DFT results

LDA run on ordered CdSe₀.₅Te₀.₅ (Pmn2₁) finished: shear modulus (Hill average) = 15.81 GPa, Young's modulus (Hill average) = 42.91 GPa, Poisson's ratio (Hill average) = 0.357, longitudinal speed of sound in a polycrystal = 3.475 km/s, transverse speed of sound in a polycrystal = 1.638 km/s
PET-OMat-S (machine-learned potential) run on V₂Al (I4/mmm) finished: shear modulus (Hill average) = 72.10 GPa, Young's modulus (Hill average) = 186.3 GPa, elastic constant C11 = 223.7 GPa, elastic constant C12 = 157.5 GPa, elastic constant C13 = 97.80 GPa, elastic constant C33 = 206.0 GPa
PET-OMat-S (machine-learned potential) run on KFeO₃ (Pm3̄m), lattice parameters set to KOsO₃ values finished: shear modulus (Hill average) = 60.32 GPa, Young's modulus (Hill average) = 148.2 GPa, elastic constant C11 = 190.4 GPa, elastic constant C12 = 41.46 GPa, elastic constant C44 = 52.39 GPa, Poisson's ratio (Hill average) = 0.229
PBEsol run on Nb₄Zn₃ (P6/mmm) finished: shear modulus (Hill average) = 98.02 GPa, Young's modulus (Hill average) = 247.1 GPa, elastic constant C11 = 316.4 GPa, elastic constant C12 = 90.49 GPa, elastic constant C13 = 105.5 GPa, elastic constant C33 = 312.5 GPa
MACE-MPA-0 (machine-learned potential) run on SnPb₃Se₂Te₂ (Cmmm) finished: shear modulus (Hill average) = 20.20 GPa, Young's modulus (Hill average) = 51.77 GPa, Poisson's ratio (Hill average) = 0.281, longitudinal speed of sound in a polycrystal = 2.995 km/s, transverse speed of sound in a polycrystal = 1.652 km/s, elastic Debye temperature = 172.0 K
PBEsol run on Ga₂TaNbO₈ (Cmmm), external pressure of 6 GPa finished: shear modulus (Hill average) = 97.33 GPa, Young's modulus (Hill average) = 257.0 GPa, Poisson's ratio (Hill average) = 0.320, longitudinal speed of sound in a polycrystal = 7.219 km/s, transverse speed of sound in a polycrystal = 3.713 km/s
PET-OMat-S (machine-learned potential) run on TiTaNbN3 (P3m1) finished: shear modulus (Hill average) = 103.3 GPa, Young's modulus (Hill average) = 276.2 GPa, elastic constant C11 = 413.1 GPa, elastic constant C12 = 170.0 GPa, elastic constant C13 = 248.8 GPa, elastic constant C33 = 376.5 GPa
SevenNet-l3i5 (machine-learned potential) run on Cu₃VS₃Te (R3m) finished: shear modulus (Hill average) = 17.91 GPa, Young's modulus (Hill average) = 46.97 GPa, elastic constant C11 = 61.83 GPa, elastic constant C12 = 26.68 GPa, elastic constant C13 = 32.58 GPa, elastic constant C33 = 66.78 GPa
PET-OMat-S (machine-learned potential) run on Au₂Si (Fm3̄m) finished: shear modulus (Hill average) = 28.19 GPa, Young's modulus (Hill average) = 77.50 GPa, elastic constant C11 = 150.5 GPa, elastic constant C12 = 79.53 GPa, elastic constant C44 = 24.16 GPa, Poisson's ratio (Hill average) = 0.375
PBEsol run on C4H14I2CoN2O6 (P21/c) finished: shear modulus (Hill average) = 6.23 GPa, Young's modulus (Hill average) = 15.74 GPa, largest spin moment on one atom = 2.501 μB, Poisson's ratio (Hill average) = 0.262, longitudinal speed of sound in a polycrystal = 2.846 km/s, transverse speed of sound in a polycrystal = 1.615 km/s
SevenNet-l3i5 (machine-learned potential) run on NaYZn₂Ga₂ (P3̄m1) finished: shear modulus (Hill average) = 17.03 GPa, Young's modulus (Hill average) = 43.62 GPa, elastic constant C11 = 97.42 GPa, elastic constant C12 = 34.11 GPa, elastic constant C13 = 20.40 GPa, elastic constant C33 = 25.75 GPa
MACE-MPA-0 (machine-learned potential) run on Cu₅Al₄ (I4/mmm) finished: shear modulus (Hill average) = 43.29 GPa, Young's modulus (Hill average) = 115.8 GPa, elastic constant C11 = 176.1 GPa, elastic constant C12 = 89.36 GPa, elastic constant C13 = 92.81 GPa, elastic constant C33 = 167.0 GPa
PET-OMat-S (machine-learned potential) run on CrFe5In2 (I4/mmm) finished: shear modulus (Hill average) = 36.86 GPa, Young's modulus (Hill average) = 98.26 GPa, elastic constant C11 = 184.4 GPa, elastic constant C12 = 21.34 GPa, elastic constant C13 = 80.63 GPa, elastic constant C33 = 151.3 GPa
PET-OMat-S (machine-learned potential) run on Ag2Cu4Ni3Sn3 (P3m1) finished: shear modulus (Hill average) = 21.01 GPa, Young's modulus (Hill average) = 59.44 GPa, elastic constant C11 = 182.6 GPa, elastic constant C12 = 94.52 GPa, elastic constant C13 = 78.63 GPa, elastic constant C33 = 176.4 GPa
PET-MAD-S 1.6 (machine-learned potential) run on Na₂MgGeS₄ (I4̄2m) finished: shear modulus (Hill average) = 14.97 GPa, Young's modulus (Hill average) = 39.13 GPa, elastic constant C11 = 48.57 GPa, elastic constant C12 = 25.32 GPa, elastic constant C13 = 13.51 GPa, elastic constant C33 = 113.5 GPa
MACE-MPA-0 (machine-learned potential) run on Hg₇Ag₂ (P3̄1m), lattice parameters set to Au₇Ag₂ values finished: shear modulus (Hill average) = 22.95 GPa, Young's modulus (Hill average) = 65.83 GPa, elastic constant C11 = 207.8 GPa, elastic constant C12 = 154.0 GPa, elastic constant C13 = 142.6 GPa, elastic constant C33 = 210.4 GPa